Sr₄Ti₂MnO₁₀ [I4/mmm] / DFT (r2SCAN) / total magnetic moment per atom 0.18 μ_B/atom
rutile MoO2 [P42/mnm] / DFT (PBEsol) / total magnetic moment per atom 0.62 μ_B/atom
KLaRu₂O₆ [I4̄2m], biaxial ε_∥ = +1.5%, (001) plane / DFT (r2SCAN) / total magnetic moment per atom 0.40 μ_B/atom
Fe₃Co₂Pd [P4/mmm] / revTPSS / total magnetic moment per atom 2.05 μ_B/atom